DFT results

DFT-PBE gives cubic Mg3 Pd1 in No. 225 a formation energy of -0.36 eV/atom.
DFT-r2SCAN predicts that cubic Hf3 Ta5 V16 in No. 215 has a formation energy of -0.04 eV/atom.
r2SCAN+U predicts that rhombohedral Cl1 Co2 F3 in No. 166 has a formation energy of -1.95 eV/atom.
DFT-PBE predicts that rhombohedral K4 O8 Th3 in No. 166 has a formation energy of -2.70 eV/atom.
r2SCAN+rVV10 gives Pt2ZrSe6 in P-31m a formation energy of -0.72 eV/atom.
r2SCAN+U predicts that monoclinic Mn1 Ni1 O5 S1 in No. 15 has a formation energy of -1.60 eV/atom.
DFT-r2SCAN predicts that monoclinic Ca2 Cr1 O6 Sb1 in No. 14 has a formation energy of -2.58 eV/atom.
r2SCAN+rVV10 gives orthorhombic Rh5 Te8 Y7 in No. 38 a formation energy of -1.34 eV/atom.
DFT-r2SCAN gives orthorhombic C4 Co1 Gd1 in No. 65 a formation energy of 0.08 eV/atom.
r2SCAN+rVV10 predicts that Sc2OCl in R-3m has a formation energy of -2.18 eV/atom.
DFT-r2SCAN gives orthorhombic F7 Mn1 Rb1 Zr1 in No. 63 a formation energy of -3.56 eV/atom.
DFT-PBE gives cubic Er1 Pd1 Pt1 Tm1 in No. 216 a formation energy of -1.11 eV/atom.
r2SCAN+D4 gives triclinic Br1 H4 O1 P1 in No. 1 a formation energy of -0.50 eV/atom.
r2SCAN+rVV10 predicts that tetragonal Li2 S4 Si1 Sr1 in No. 121 has a formation energy of -1.59 eV/atom.
DFT-r2SCAN predicts that orthorhombic B2 C7 U7 in No. 65 has a formation energy of -0.33 eV/atom.
r2SCAN+rVV10 gives orthorhombic C3 Mn1 S1 in No. 25 a formation energy of -0.37 eV/atom.